First-principles data

Task: estimate the HSE06 ΔSCF on r²SCAN geometries result for the Y_Hf–N_O center in ordered Hf0.5Zr0.5O2 (Pc, no. 7) (polar orthorhombic phase, Hf and Zr in alternate (001) planes, charge +2, on the O site with 2 Zr at 2.04 to 2.16 Å and 1 Hf at 2.13 Å, atom: Zr with 6 O at 2.09 to 2.24 Å and 1 N at 2.28 Å, 2.2 Å from the defect) (remark: such values missed their lab check, which had only other elements).
Answer: core-level Zr 3d binding-energy shift (relative to the perfect crystal) 0.20 eV

Q: What does r2SCAN give for Ru substituting for Al at the Σ7 (321)[-111] symmetric tilt grain boundary in CsCl-type NiAl (Al substitutional site, 2.8 Å off the boundary plane, 1 solute/0.92 nm²) (remark: not checked against measurements)?
A: The segregation energy from a substitutional site in bulk NiAl (negative if bound) is -0.38 eV.

Q: What does r²SCAN molecular dynamics give for one impact of a neutral 50 eV Ar atom on fluorinated m-HfO2(-111) slab with F coverage of 18.3 nm⁻² (incident along the surface normal, aim point 0.1 Å from the topmost Hf, trajectory 0.54 Å from F (1.8 Å above the top) and 0.10 Å from a top Hf, T = 0 K) (remark: not checked against measurements; one trajectory, not a mean)?
A: The exit angle of the F ejected from the front (from the normal) is 46 degrees, the exit angle of the reflected Ar (from the normal) is 54 degrees and the scattering angle of the reflected Ar (from its incident direction) is 126 degrees.

Task: estimate the PBEsol ΔSCF on HSE06 geometries result for a Ge atom (bonded to 3 Ge at 2.48 to 2.54 Å; 4.7 Å from the defect's centre; 2.1 Å into the Ge from the interface) at interstitial H (charge -1; 5.0 Å into the Ge from the interface) in a stack of GeO2 on (001) germanium (remark: atoms' shifts narrowly missed their lab check; one small model of the interface).
Answer: core-level Ge 2p binding-energy shift (relative to the mean line inside the Ge without the defect) -0.72 eV, initial-state part of the Ge 2p shift (relative to the mean line inside the Ge without the defect) -0.73 eV and final-state (screening) part of the Ge 2p shift (relative to the mean line inside the Ge without the defect) 0.01 eV

Q: What does r2SCAN give for an O atom (bonded to 2 Ga and 1 Zn; 3.02 Å from the defect) at interstitial H (charge +1; as a hydroxyl; nearest metals Zn at 2.4 Å, Zn at 2.4 Å, Zn at 2.6 Å, Ga at 2.8 Å and Zn at 2.8 Å) in amorphous InGaZnO_x (In/Ga/Zn molar ratio 1/3/6) (remark: not checked against measurements; a learned potential made the glass; includes a lasting rearrangement of the glass; without the cell's charged background, about 0.2 eV higher per unit of positive charge; with the core hole its sign may differ)?
A: The initial-state O 1s binding-energy shift (relative to its element's mean in the defect-free film) is 0.07 eV and the initial-state O 1s binding-energy shift (relative to the same atom without the defect) is -0.07 eV.

Q: What does HSE06 on r²SCAN geometries give for an O atom (bonded to 3 Ga; 2.46 Å from the defect) at an O vacancy holding two H (charge 0; as two H on metals; the missing O was bonded to 3 Ga; nearest metals Ga at 1.7 Å, Ga at 1.9 Å, Ga at 2.3 Å, Ga at 3.3 Å and Ga at 3.4 Å) in amorphous Ga-Zn oxide (Ga:Zn = 5:1) (remark: such values missed their lab check; a learned potential made the glass)?
A: The quadrupole coupling C_Q of ¹⁷O is 3.67 MHz.

Task: estimate the ωB97M-V/SMD//B3LYP-D4 result for the third transition state in the aqueous cleavage of the Si-Ge bond of SiF3-Ge(GeH3)3 (a cluster model of SiGe) by HF (3 further explicit waters, etchant at 1 mol/L, associative path; at this point: Si-O forms and H transfer).
Answer: intrinsic atomic orbital charge on the central Si 2.11 e, intrinsic atomic orbital charge on the leaving Ge -0.33 e and Si-O Wiberg bond order (forming bond) 0.32

Task: estimate the r²SCAN with half a core hole result for an O atom (neighbours In at 2.05 Å (which has 6 O), In at 2.12 Å (6 O), In at 2.17 Å (6 O), In at 2.65 Å (5 O); 2.75 Å from the defect) at an O vacancy (charge 0; the missing O was bonded to 2 In and 1 Ga; nearest metals In at 1.6 Å, Ga at 1.7 Å, In at 2.6 Å, In at 3.3 Å and In at 3.6 Å) in amorphous indium-gallium oxide (2:1 In:Ga) (broadened by 1 eV, energy scale aligned to the experimental peak of ZnO) (remark: such values missed their lab check; a learned potential made the glass).
Answer: onset of the O K-edge absorption (where the cross-section reaches 0.25 Mb) 530.98 eV, centroid of the O K-edge absorption (over 528 to 548 eV) 538.27 eV, peak energy of the O K-edge absorption (1st of 3 peaks) 534.1 eV, peak energy of the O K-edge absorption (2nd of 3 peaks) 536.5 eV and peak energy of the O K-edge absorption (3rd of 3 peaks) 539.3 eV

Task: estimate the PBEsol on rescaled r²SCAN geometries result for a freestanding (101) thin film (t = 0.78 nm) of Ta2Si (I4/mcm, no. 140) (12-atomic-layer slab, both surfaces Ta-terminated, unrelaxed spacing of 0.34 Å to the subsurface Si layer, T = 300 K, transport along [1-1-1]) (remark: not checked against measurements).
Answer: ballistic conductance per width 4.60 G₀/nm, ballistic conductance per cross-sectional area 0.457 ×10¹⁵ S/m², ratio to the bulk's ballistic conductance per area 1.03 and ratio to the bulk's conductivity (at the same constant relaxation time) 0.556

Q: What does r2SCAN give for an H atom (neighbours Ga at 1.58 Å (which has 2 O), Ga at 1.90 Å (4 O); nearest O at 2.23 and 2.49 Å) at an O vacancy with one H 2.3 Å away (charge -1; as H on metal; the missing O was bonded to 3 Ga; the metals nearest to the vacant site are Ga at 1.0 Å, Ga at 1.7 Å, Ga at 3.0 Å, Ga at 3.5 Å and Ga at 3.6 Å) in Ga2O3 in the amorphous phase (remark: such values missed their lab check, which had only other elements; a learned potential made the glass; metals trap two of the electrons; includes a lasting rearrangement of the glass)?
A: The quadrupole coupling C_Q of ²H is 0.091 MHz and the field-gradient asymmetry η is 0.13.

Task: estimate the LAK on r²SCAN geometries result for an O atom (bonded to 4 Zn; 3.52 Å from the defect) at interstitial H (charge +1; as a hydroxyl; nearest metals Zn at 2.4 Å, Zn at 2.5 Å, Zn at 2.6 Å, In at 2.7 Å and Zn at 3.0 Å) in amorphous indium-zinc oxide (1:2 In:Zn) (remark: such values missed their lab check; a learned potential made the glass).
Answer: quadrupole coupling C_Q of ¹⁷O 2.05 MHz

Task: estimate the rev-vdW-DF2 result for dissociation of adsorbed Ru(acac)2(CO)2 into Ru(CH3C(O)CHC(CH2)O)(acac)(CO)2* and H* over Ru(10-15) at a precoverage of 5.9 CO per nm² (1.69 nm² cell, acac: acetylacetonate) (remark: this method missed its lab check on clean surfaces' barriers).
Answer: activation barrier from the adsorbed reactant 0.76 eV

Task: estimate the DD-PBE0 on HSE06 geometries result for Pt on Al's site in wurtzite AlN (P63mc) (charge -1, spin 1, about Cs symmetry, nucleus: Al with 4 N at 1.85 to 1.90 Å, 3.1 Å from the atom with the most spin, mean of 2 alike).
Answer: quadrupole coupling eQVzz/h of ²⁷Al -4.75 MHz and net spin on the atom (in its Voronoi cell) 0.013 electrons

Task: estimate the transition-state theory with Eckart tunneling on ωB97M-V//ωB97X-D3(BJ) result for the gas-phase abstraction Ru(cod)(CO)3 + CH3 → Ru(cyclo[CH2CH2CHCHCH2CHCHCH])(CO)3 + CH4 (cod: 1,5-cyclooctadiene) (remark: not checked against measurements).
Answer: log10 of the rate constant in cm³ molecule⁻¹ s⁻¹ (100 °C, high-pressure limit) -17.4, log10 of the rate constant in cm³ molecule⁻¹ s⁻¹ (200 °C, high-pressure limit) -16.6, log10 of the rate constant in cm³ molecule⁻¹ s⁻¹ (300 °C, high-pressure limit) -16.0 and log10 of the rate constant in cm³ molecule⁻¹ s⁻¹ (400 °C, high-pressure limit) -15.6

Q: What does PBEsol give for Ag ad-cluster of 2 atoms on Rh(111) (best structure from the search, no reaction with the substrate) (remark: the same calculation in r2SCAN+rVV10 missed its lab check)?
A: The binding energy per atom against isolated adatoms (positive if bound) is 0.09 eV, the energy to detach one atom as an isolated adatom is 0.17 eV, the energy per atom relative to the bulk metal is 0.21 eV and the binding energy per atom against free atoms (positive if bound) is 2.88 eV.

Task: estimate the transition-state theory on r²SCAN+rVV10 result for one triplet O2 molecule in SnO2 glass (at one cell's bottleneck, in a ring of 5 Sn and 5 O atoms, centred 1.43 Å from the nearest atom of the undisturbed glass, closest contact O to O 2.15 Å) (remark: not checked against measurements; a learned potential made the glass; the search can miss sites where the gas takes an electron or reacts; uncertain by an order of magnitude or more; a real film may be far more permeable).
Answer: log10 of the permeability in mol/(m s Pa) (that cell's, dilute gas, 25 °C) -64.4, log10 of the permeability in mol/(m s Pa) (that cell's, dilute gas, 200 °C) -46.4 and log10 of the permeability in mol/(m s Pa) (that cell's, dilute gas, 400 °C) -37.3